Simulation summary

Crystal & Symmetry & Case & Theory & Remark & Conduction band minimum below the vacuum level [eV] \\
\hline
Bi2Sb2S3Te3 & - & neutral Te vacancy (6-fold site) in a sheet, 20-atom cell & r2SCAN & - & 4.6 \\
gamma-tellurium dioxide(100) & - & 4.3 Å thick film & r2SCAN & - & 2.3 \\
silicon monotelluride & Cmc2$_{1}$ & two-dimensional crystal, 3-layer-thick film & MS2 & - & 3.8 \\
ThFr$_{2}$I$_{6}$(10$\bar{1}$0) & P$\bar{3}$m1 & 14.5 Å thick film & r2SCAN & - & 2.3 \\
antimony trisulfide & - & neutral antimony on the sulfur site (Sb$_\text{S}$) (2-fold site) in a sheet, cell size N$_{atoms}$ = 30 & r2SCAN & doubtful & 4.6 \\
Sr2CdAs2 & Cmc21 & (100) surface, 4.4 Å film & PBEsol & - & 2.9 \\
NiHfGe(010) & Pnma & 3.8 Å thick film & HSE06 & doubtful & 4.3 \\
Pb$_{6}$STe$_{5}$(10$\bar{1}$0) & P$\bar{3}$m1 & 7.8 Å thick film & optPBE-vdW & - & 4.4 \\